Simulation summary

According to MACE-MPA-0 (machine-learned potential), a neutral vacancy on the Ni sublattice (site 1 of 2) in orthorhombic PtPd$_{2}$Ni$_{3}$Si$_{3}$ (space group No. 38) (36-atom cell, from the pure elements) has a formation energy of 1.16 eV.
At the LDA level, a neutral vacancy on the Hf sublattice (4-fold site) in tetragonal Hf$_{2}$SnSiO$_{8}$ (space group No. 119) (24-atom cell, from the pure elements) shows a formation energy of 18.11 eV.